First-principles data

When a neutral W vacancy (VW) in CrWO$_{4}$ (space group P$\bar{4}$2$_{1}$m) (relative to the pure elements, supercell of 24 atoms) is calculated with PBEsol, the defect formation energy is 4.70 eV.

When a neutral In interstitial (In$_\text{i}$) in ordered In$_{0.125}$Ga$_{0.75}$Al$_{0.125}$N (space group Pm) (relative to the pure elements, supercell of 32 atoms) is calculated with PBEsol, the defect formation energy is 9.09 eV.

We ran MACE-MPA-0 (machine-learned potential) on a neutral C vacancy (site 4 of 6) in PbSiC2 (space group P3m1) (36-atom cell, from the pure elements) and found that its defect formation energy is 2.34 eV.

We ran PBE on a neutral B vacancy in a sheet of BN (under +1.6% of biaxial strain in its plane, 32-atom cell, N-rich) (remark: doubtful: it includes the strain energy of another functional's geometry) and found that its defect formation energy is 7.34 eV.

We ran PET-OMat-S+D3(BJ) (machine-learned potential) on a neutral Ge-on-Si antisite in Ge3Si3N8 (space group R3) (28-atom cell, from the pure elements) and found that its defect formation energy is 2.34 eV.

We ran PBEsol on neutral antisite Ga on the Al sublattice (GaAl) (site 2 of 3) in ordered Al$_{1.5}$Ga$_{0.5}$O$_{3}$ (space group R3) (relative to the pure elements, supercell of 40 atoms) and found that its defect formation energy is 3.06 eV.

We ran LDA on a neutral Cd interstitial (Cd$_\text{i}$) in ordered Cd$_{0.75}$Zn$_{0.25}$S (space group P$\bar{4}$3m) (relative to the pure elements, supercell of 32 atoms) (remark: doubtful: it includes the strain energy of another functional's geometry) and found that its defect formation energy is 1.95 eV.

When a neutral Te vacancy (VTe) (next to 2 In and 1 Sb) in InSb$_{3}$Se$_{3}$Te$_{3}$ (space group P1) (relative to the pure elements, supercell of 30 atoms) is calculated with PBE+D3(BJ), the defect formation energy is 1.19 eV.

We ran SevenNet-l3i5+D3(BJ) (machine-learned potential) on a neutral Zr vacancy (VZr) (site 1 of 2) in ordered ZrGe$_{0.5}$Si$_{0.5}$O$_{4}$ (space group I$\bar{4}$) (relative to the pure elements, supercell of 24 atoms) and found that its defect formation energy is 16.61 eV.

When the neutral Li interstitial (Li$_\text{i}$) in ordered In$_{0.4}$Ga$_{0.6}$N (space group R3m) (relative to the pure elements, supercell of 30 atoms) is calculated with LDA (remark: doubtful: it includes the strain energy of another functional's geometry), the defect formation energy is 0.09 eV.

We ran PBE on a neutral Sc vacancy (VSc) (site 1 of 2) in AlScYN$_{3}$ (space group C2/m) (relative to the pure elements, supercell of 36 atoms) and found that its defect formation energy is 7.77 eV.

We ran LDA on a neutral Sb vacancy (VSb) in ordered Li$_{3}$Sb$_{0.5}$As$_{0.5}$ (space group R$\bar{3}$m) (relative to the pure elements, supercell of 32 atoms) and found that its defect formation energy is 3.73 eV.

We ran PBE on a neutral Si vacancy (VSi) (site 2 of 2) in Ti$_{3}$NbSi$_{4}$ (space group Pmmm) (relative to the pure elements, supercell of 32 atoms) (remark: doubtful: it includes the strain energy of another functional's geometry) and found that its defect formation energy is 1.74 eV.

When a neutral Zn vacancy (VZn) in cubic Laves phase Zn$_{2}$Mg (24-atom supercell, Mg-rich conditions) is calculated with PBE, the defect formation energy is 0.27 eV.

We ran WC on the neutral Cu interstitial (Cu$_\text{i}$) in fluorite cadmium fluoride (space group Fm$\bar{3}$m) (24-atom supercell, F-rich conditions) (remark: doubtful: it includes the strain energy of another functional's geometry) and found that its defect formation energy is 2.58 eV.

When neutral antisite Cu on the Mo sublattice (CuMo) (next to 12 Al) in Al$_{5}$CuMo$_{2}$ (space group P4/mmm) (relative to the pure elements, supercell of 32 atoms) is calculated with LAK (remark: doubtful: it includes the strain energy of another functional's geometry), the defect formation energy is 1.93 eV.

We ran LAK on neutral antisite Ge on the Sn sublattice (GeSn) in ordered Sn$_{0.5}$Si$_{0.25}$Ge$_{0.25}$O$_{2}$ (space group Immm) (relative to the pure elements, supercell of 24 atoms) (remark: doubtful: it includes the strain energy of another functional's geometry) and found that its defect formation energy is 0.45 eV.

When a neutral N vacancy (next to 1 Al and 3 Ga) in GaAl2N3 (space group P3m1) (24-atom cell, from the pure elements) is calculated with LDA (remark: doubtful: it includes the strain energy of another functional's geometry), the defect formation energy is 4.33 eV.

When a neutral B vacancy (VB) (site 4 of 5) in Al$_{3}$B$_{5}$N$_{8}$ (space group Cm) (relative to the pure elements, supercell of 32 atoms) is calculated with r2SCAN (remark: doubtful: the run may have ended in a false, metastable or unconverged electronic or spin state), the defect formation energy is 7.25 eV.

We ran PBE+D3(BJ) on a neutral W vacancy (VW) in WTaS$_{2}$Se$_{2}$ (space group P$\bar{6}$m2) (relative to the pure elements, supercell of 24 atoms) and found that its defect formation energy is 6.05 eV.

When a neutral Hf vacancy (VHf) in Zr$_{2}$HfCN$_{2}$ (space group P3m1) (relative to the pure elements, supercell of 24 atoms) is calculated with PBEsol, the defect formation energy is 5.80 eV.

We ran PBE on a neutral Ge vacancy (VGe) in CaSrGe (space group Pnma) (relative to the pure elements, supercell of 24 atoms) and found that its defect formation energy is 2.96 eV.

We ran PBEsol on a neutral N interstitial in InGaN2 (space group Cm) (36-atom cell, from the pure elements) and found that its defect formation energy is 3.18 eV.

When a neutral Li vacancy (VLi) (site 1 of 5) in Li$_{5}$PCl$_{2}$ (space group P2/m) (relative to the pure elements, supercell of 32 atoms) is calculated with PBE, the defect formation energy is 1.91 eV.